PBEsol with spin–orbit coupling gives Bi$_{2}$SbTe (R$\bar{3}$m) a superconducting temperature at other mu star (0.10) of 3.3 K and a superconducting temperature at other mu star (0.16) of 1.8 K.
PBEsol with spin–orbit coupling gives B2 WMo (Pm-3m) a superconducting temperature at other mu star (0.10) of 0.33 K and a superconducting temperature at other mu star (0.16) of 0.00 K.